First-principles data

At the GGA-PBEsol level, barium lanthanum hafnium oxide (BaLa2HfO6) (R3, #146) shows a Debye temperature (elastic) of 307.9 K.
According to HSE, yttrium scandium aluminum nitride (Y3Sc2Al2N7) (I4/mmm, #139) has a formation energy from the elements of -1.51 eV per atom.